First-principles data

Calculations on a defect pair of Mn incorporated on the Ga sublattice and a N interstitial in wurtzite GaN (charge -1, spin 2, about Cs symmetry, nucleus: Ga with 5 N at 1.93 to 2.03 Å, 3.16 Å from the atom with the most spin) with r²SCAN on HSE06 geometries (remark: the isotropic part lacks core polarization; in a test radical the isotropic part was over 25% off the all-electron value) yield an isotropic ⁶⁹Ga hyperfine coupling a of 23.6 MHz and an axial ⁶⁹Ga hyperfine coupling b (A∥ = a + 2b) of 1.34 MHz. With HSE06, we obtain for a defect pair of Cl incorporated on the O sublattice and Mg incorporated on the Ga sublattice in β-Ga2O3 (space group C2/m) (charge +1, spin 1/2, on the O site with 3 Ga at a mean 1.91 Å and the Ga site with 6 O at a mean 2.00 Å, about C1 symmetry, nucleus: Ga with 6 O at 1.93 to 2.09 Å, 2.09 Å from the atom with the most spin) (remark: the isotropic part lacks core polarization) an isotropic ⁶⁹Ga hyperfine coupling a of -41.4 MHz and an axial ⁶⁹Ga hyperfine coupling b (A∥ = a + 2b) of -0.39 MHz.